First-principles data

According to r2SCAN meta-GGA, Y3TaRu4 in P4/mmm, tetragonal has a unscreened plasma energy of free electrons of 5.05 eV, a least unscreened plasma energy over polarisations of 4.14 eV, a lowest plasmon of 11.82 eV, a sunlight absorbed by an opaque piece of 44 %, a daylight through a 10 nm film of 28 % and a width of hyperbolic range of 0.00 eV. According to r2SCAN meta-GGA, Sc3NiRh2Sn3 in P-62m has a unscreened plasma energy of free electrons of 3.18 eV, a least unscreened plasma energy over polarisations of 2.11 eV, a lowest plasmon of 15.25 eV, a sunlight absorbed by an opaque piece of 47 %, a daylight through a 10 nm film of 23 % and a width of hyperbolic range of 0.39 eV. According to r2SCAN meta-GGA, Pt6Bi2As in C2/m has a unscreened plasma energy of free electrons of 3.63 eV, a least unscreened plasma energy over polarisations of 3.12 eV, a sunlight absorbed by an opaque piece of 39 %, a daylight through a 10 nm film of 17 %, a width of hyperbolic range of 0.00 eV and a mean interband ε2 from 800 to 2500 nm of 44. At the r2SCAN meta-GGA level, Mg3RuGa2 in Immm, orthorhombic shows a unscreened plasma energy of free electrons of 4.93 eV, a least unscreened plasma energy over polarisations of 3.93 eV, a lowest plasmon of 13.91 eV, a plasmonic quality −ε1/ε2 at 633 nm of 0.10, a sunlight absorbed by an opaque piece of 41 % and a daylight through a 10 nm film of 30 %. According to r2SCAN meta-GGA, Pt7Cu2 in P-31m has a unscreened plasma energy of free electrons of 6.08 eV, a least unscreened plasma energy over polarisations of 5.56 eV, a plasmonic quality −ε1/ε2 at 633 nm of 0.92, a sunlight absorbed by an opaque piece of 23 %, a daylight through a 10 nm film of 21 % and a width of hyperbolic range of 0.00 eV. At the r2SCAN meta-GGA level, Sr2IrCuIn4 in Amm2, orthorhombic shows a unscreened plasma energy of free electrons of 3.77 eV, a least unscreened plasma energy over polarisations of 3.16 eV, a lowest plasmon of 11.48 eV, a plasmonic quality −ε1/ε2 at 633 nm of 0.19, a sunlight absorbed by an opaque piece of 41 % and a daylight through a 10 nm film of 32 %. At the r2SCAN meta-GGA level, Ti2CrGe2 in P4/mbm, tetragonal shows a unscreened plasma energy of free electrons of 2.81 eV, a least unscreened plasma energy over polarisations of 2.49 eV, a lowest plasmon of 18.60 eV, a sunlight absorbed by an opaque piece of 48 %, a daylight through a 10 nm film of 20 % and a width of hyperbolic range of 0.00 eV. According to r2SCAN meta-GGA, Zr3Ga3Al in C2/m, monoclinic has a unscreened plasma energy of free electrons of 2.42 eV, a least unscreened plasma energy over polarisations of 2.16 eV, a lowest plasmon of 15.95 eV, a sunlight absorbed by an opaque piece of 47 %, a daylight through a 10 nm film of 26 % and a width of hyperbolic range of 0.00 eV. According to r2SCAN meta-GGA, Mg4Sn3 in Immm, orthorhombic has a unscreened plasma energy of free electrons of 7.68 eV, a least unscreened plasma energy over polarisations of 6.65 eV, a lowest plasmon of 12.69 eV, a plasmonic quality −ε1/ε2 at 633 nm of 0.13, a sunlight absorbed by an opaque piece of 22 % and a daylight through a 10 nm film of 12 %. At the r2SCAN meta-GGA level, Co8Ga in I4/mmm shows a unscreened plasma energy of free electrons of 5.56 eV, a least unscreened plasma energy over polarisations of 5.10 eV, a lowest plasmon of 13.09 eV, a plasmonic quality −ε1/ε2 at 633 nm of 0.55, a sunlight absorbed by an opaque piece of 30 % and a daylight through a 10 nm film of 21 %. According to r2SCAN meta-GGA, Ca2Ga3Al4Ge in P-4m2 has a unscreened plasma energy of free electrons of 5.13 eV, a least unscreened plasma energy over polarisations of 1.84 eV, a lowest plasmon of 13.67 eV, a sunlight absorbed by an opaque piece of 39 %, a daylight through a 10 nm film of 14 % and a width of hyperbolic range of 0.39 eV. At the r2SCAN meta-GGA level, Zr2AgGa2 in P4/mbm, tetragonal shows a unscreened plasma energy of free electrons of 2.74 eV, a least unscreened plasma energy over polarisations of 2.44 eV, a lowest plasmon of 14.59 eV, a sunlight absorbed by an opaque piece of 47 %, a daylight through a 10 nm film of 25 % and a width of hyperbolic range of 0.00 eV.